Simulation summary

HfNbO8Zr2 (space group #25), ε_[001] = +0.8%, uniaxial by MACE-MPA-0 (machine-learned potential) => E(ε) − E(0) 0.646 meV/atom, uniaxial normal stress (compression negative) 2.227 GPa
Al2GaInSb4 (space group #6), ε_[001] = -0.5%, uniaxial by PET-OMAD-S (machine-learned potential) => E(ε) − E(0) 0.157 meV/atom, uniaxial normal stress (compression negative) -0.344 GPa
Ag3GeLa3Si2 (space group #174), +1% isotropic strain within the (0001) plane by PBEsol => E(ε) − E(0) 1.437 meV/atom, half-trace of the in-plane stress tensor (compression negative) 1.097 GPa
C4Hf2WZr (space group #12), -1.5% isotropic strain within the (100) plane by SevenNet-l3i5 (machine-learned potential) => E(ε) − E(0) 7.973 meV/atom, half-trace of the in-plane stress tensor (compression negative) -7.119 GPa